DFT results

4H-SiC [P63mc], In on Si's site, 4H polytype, hexagonal (h) Si site, charge -1, no free-carrier scattering, 1e20 defects/cm³ | PBEsol (partly with r2SCAN force constants) + T-matrix and Boltzmann transport (remark: the same calculation in r2SCAN missed its lab check on dopants that give free carriers; the defect's scattering is probably a little low; from a small supercell, whose images affect the defect strongly) | average inverse relaxation time for phonon-defect scattering at 2 THz: 1.4 ns⁻¹ | average inverse relaxation time for phonon-defect scattering at 3 THz: 18 ns⁻¹ | average inverse relaxation time for phonon-defect scattering at 4 THz: 430 ns⁻¹ | average inverse relaxation time for phonon-defect scattering at 6 THz: 95 ns⁻¹ | average inverse relaxation time for phonon-defect scattering at 8 THz: 69 ns⁻¹ | average inverse relaxation time for phonon-defect scattering at 12 THz: 72 ns⁻¹